Calculated properties

According to TM, TiNbCoSi2 (I-4m2) has a net spin moment of 0.40 μB per atom.
At the AM05+SOC level, MnNi5 (P-6m2) shows a net spin moment of 0.67 μB per atom.
At the r²SCAN level, CoPdNi4 (P3m1) (-1.2% uniaxial strain along [11-20]) shows a net spin moment of 0.86 μB per atom.
At the HSE06 level, copper stannate (CuSnO₃) (Pnma) shows a net spin moment of 0.20 μB per atom.